Calculations on the N_O defect in amorphous InGaZnO4 with a low mass density of 5.53 g cm⁻³ (at an O site originally bonded to Zn at 1.84 Å, Zn at 1.87 Å, In at 2.11 Å) with r2SCAN meta-GGA (remark: a learned potential made the glass; not checked against measurements, and a related check on crystals missed; a single hole may be bound too weakly; one site in one model; may include the glass's own relaxation) yield a donor level (0/+) below Ec of 0.60 eV, an acceptor level (−/0) below Ec of 0.38 eV, a donor level (0/+) above Ev of 0.89 eV and an acceptor level (−/0) above Ev of 1.12 eV.